reaction cyclo[C(CH3)N(CH3)SiN(CH3)]* → SiN(C(CH3)(NCH3))(CH3)* on Ru(10-11) | harmonic transition-state theory on optB88-vdW//rev-vdW-DF2 (remark: the same calculation in rev-vdW-DF2 missed its lab check on barriers) | log₁₀ of the forward rate constant k_f (s⁻¹) at 200 °C: 11.2 | log₁₀ of the forward rate constant k_f (s⁻¹) at 300 °C: 11.6 | log₁₀ of the forward rate constant k_f (s⁻¹) at 400 °C: 11.8 | log10(k_−1/s⁻¹), reverse step, T = 300 °C: 5.6
the reaction CH3CH2CH* → CH3CH2C* + H* on Mo(110) | harmonic transition-state theory on optB88-vdW//rev-vdW-DF2 (remark: the same calculation in rev-vdW-DF2 missed its lab check on barriers) | log₁₀ of the forward rate constant k_f (s⁻¹) at 200 °C: 12.0 | log₁₀ of the forward rate constant k_f (s⁻¹) at 300 °C: 12.3 | log₁₀ of the forward rate constant k_f (s⁻¹) at 400 °C: 12.4 | log10(k_rev/s⁻¹) at 300 °C, per site at unit coverages: 4.7